Simulation summary

Task: estimate the vdW-DF2 result for rutile VO2(001) (4.3 Å thin film).
Answer: electronic density of states near the Fermi level (within about 0.2 eV) 0.268 states/eV per atom, spin polarisation of the electronic states near the Fermi level 99.65 % and largest on-site spin moment 0.818 μ_B

Q: What does DFT-r2SCAN give for a neutral Zn monovacancy (site 5 of 5) in trigonal magnesium zinc oxide MgZn5O6 (space group P3m1) (cell size N_atoms = 36) (remark: doubtful: the moment doesn't fit the electron count, so bands are partly filled on this k-mesh)?
A: The theoretical largest energy gap near the Fermi level is 1.380 eV and the theoretical energy gap between occupied and unoccupied states is 0.000 eV.

Q: What does DFT (LDA) give for cubic yttrium nitride YN(001) (space group Fm-3m) (14.5 Å thin film)?
A: The average nearest-neighbor distance ⟨dNN⟩ is 2.338 Å, the height difference between the highest and lowest nuclei in the film is 11.91 Å and the minimum atomic pair distance r_min is 2.297 Å.

Q: What does DFT-PBEsol give for trigonal ordered In0.25Ga0.5Sc0.25N (space group P3m1)?
A: The ΔHf is -0.7 eV/atom.

Q: What does PW91 give for a film, in (0001) orientation, of Ag (≈14 Å thick, Ag → Fe substitution at the outermost Ag sites)?
A: The electronic density of states near the Fermi level (within about 0.2 eV) is 1.031 states/eV per atom and the spin polarisation of the electronic states near the Fermi level is -67.46 %.

Q: What does DFT-PBEsol give for HfGeO4 (space group P2/c) (remark: doubtful)?
A: The directionally averaged hole effective mass (harmonic mean) is 2.380 m_0.

Task: estimate the DFT-PBE result for Pb substituting for In (next to 1 S and 3 Se) in a sheet of In2SSe2 (25% Pb) (remark: doubtful).
Answer: workfunction 5.7 eV

Q: What does DFT-PBEsol give for trigonal lutetium scandium nitride LuSc2N3 (space group P-3m1)?
A: The cell parameter a is 3.219 Å, the length of lattice vector c is 7.878 Å, the crystallographic density Dx is 7.210 g/cm^3, the average nearest-neighbor distance ⟨dNN⟩ is 2.267 Å and the minimum atomic pair distance r_min is 2.256 Å.